First-principles data

Within DD-PBE0 on HSE06 geometries, a substitutional Fe dopant (FeSi) in Si (elemental silicon) (charge +1, spin 3/2, about Cs symmetry, nucleus: Si with 3 Si at 2.35 Å and 1 Fe at 2.43 Å, 2.43 Å from the atom with the most spin) (remark: not fully relaxed; may be spin-contaminated; not a gapped ground state in this method; sensitive to the k-mesh) is found to have a net spin within the atom's Voronoi cell of -0.155 electrons.